DFT results

Within PET-OMat-S (machine-learned potential), AlGa3P2As2 (R3m, #160) is found to have an enthalpy of formation of -0.40 eV/atom. Within SevenNet-0 (machine-learned potential), Al3Ni3PtCo (Pm, #6) is found to have an arithmetic mean of the Voigt and Reuss shear moduli of 51.84 GPa and a Young's modulus (Voigt–Reuss–Hill average) of 141.1 GPa. Within TPSS, AlIn2AsSb2 (F222, #22) (ε_biax = -3% in the (001) plane) is found to have a cell volume per atom of 23.8 Å^3/atom. Cr2OSeBr2 (Pmm2, #25) (at the lattice parameters of Cr2OSBr2) was studied in rev-vdW-DF2, where its average nearest-neighbor distance equals 2.292 Å and its average distance from the Se site to its 4 nearest neighbors equals 2.311 Å. AgKGeF6 (F-43m, #216) was studied in PBE, where its density ρ equals 3.525 g/cm3, its average nearest-neighbor distance equals 2.040 Å, its lattice parameter a equals 8.566 Å and its average distance from the Ge site to its 6 nearest neighbors equals 1.839 Å. Within MACE-MPA-0 (machine-learned potential), TiFe2PbO6 (R3, #146) is found to have an arithmetic mean of the Voigt and Reuss shear moduli of 47.15 GPa, a Young's modulus (Voigt–Reuss–Hill average) of 128.4 GPa, an elastic modulus C11 of 252.9 GPa, an elastic modulus C12 of 139.4 GPa, an elastic modulus C13 of 99.43 GPa and an elastic modulus C33 of 225.6 GPa. PbZrCa2O6 (P4/mmm, #123) was studied in TPSS, where its electron effective mass m* equals 0.23 mₑ. Within PBEsol, PtIr (P4/mmm, #123) is found to have a density ρ of 22.11 g/cm3, an average nearest-neighbor distance of 2.737 Å, a lattice parameter a of 2.746 Å, a cell parameter along the c axis of 3.858 Å and an average distance from the Ir site to its 12 nearest neighbors of 2.740 Å.